According to r²SCAN ΔSCF on r²SCAN+rVV10 geometries, a Br atom (bonded to Br) of intact adsorbed Br2 on β-Si3N4(0001) with 6.0 NH2 and 6.0 NH per nm² (coverage 0.67 per nm²) (remark: not checked against measurements) has a bromine 3d5/2 binding energy shift excluding final-state relaxation (measured from Br bonded to one neighbouring Br in Br2 vapour) of -2.67 eV. According to r²SCAN ΔSCF on r²SCAN+rVV10 geometries, a Br atom (bonded to Si; one of 3 alike) of intact adsorbed SiBr4 on clean NiSi(010) slab (Miller indices referred to the Pnma cell with b shortest) (at a coverage of 0.89/nm²) (remark: not checked against measurements; the thin slab distorts; the surface is metastable, as it has a lower form; at best metastable, as a reacted form is lower) has a Br 3d5/2 initial-state shift vs. Si-bound Br in SiBr4(g), adsorbate-free surface work function added of 0.73 eV.